Computed values

compound & symmetry & theory & average interlayer distance d [Å] \\
\hline
Sc₂Bi₂Sb₂Te₉ & Cm & r2SCAN+D3(BJ) & 10.47 \\
NbWS₂Se₂ & C2/m & r2SCAN+D3(BJ) & 6.335 \\